DFT results

Rb3PaNp3S8 (space group R-3m) by r2SCAN+rVV10 => abs(m_spin) on Pa (SOC) 0.86 μ_B, abs(m_spin) on Np (SOC) 3.50 μ_B, total spin magnetic moment with spin-orbit coupling 12.54 μB per formula unit
Li7IrO6 (space group R3) by DFT (r2SCAN) => abs(m_spin) on Ir (SOC) 0.72 μ_B
Hg4NiF10 (space group C2/m) by r2SCAN+U => abs(m_spin) on Ni (SOC) 1.75 μ_B
CuAu3F9 (space group C222_1) by DFT (r2SCAN) => abs(m_spin) on Cu (SOC) 0.76 μ_B, total spin magnetic moment with spin-orbit coupling 0.99 μB per formula unit
MnPo2O6 (space group P21/c) by r2SCAN+U => abs(m_spin) on Mn (SOC) 2.58 μ_B, total spin magnetic moment with spin-orbit coupling 2.98 μB per formula unit
V3Cr3Sn2 (space group R32) by DFT (r2SCAN) => abs(m_spin) on V (SOC) 2.07 μ_B, abs(m_spin) on Cr (SOC) 3.02 μ_B, total spin magnetic moment with spin-orbit coupling 0.42 μB per formula unit
NaLi2Np2O7 (space group I4/mmm) by DFT (r2SCAN) => abs(m_spin) on Np (SOC) 1.16 μ_B
FrAuPuSe3 (space group Cmcm) by r2SCAN+rVV10 => abs(m_spin) on Pu (SOC) 4.09 μ_B
VRh2Pt (space group P4/mmm) by DFT (r2SCAN) => abs(m_spin) on V (SOC) 0.79 μ_B
Cu3Cr3Te8 (space group R-3m) by DFT (r2SCAN) => abs(m_spin) on Cr (SOC) 3.06 μ_B
CeCoSnH2 (space group P63/mmc) by DFT (r2SCAN) => abs(m_spin) on Ce (SOC) 0.78 μ_B, abs(m_spin) on Co (SOC) 0.48 μ_B
CuMgPt2O6 (space group Cmmm) by DFT (r2SCAN) => abs(m_spin) on Cu (SOC) 0.57 μ_B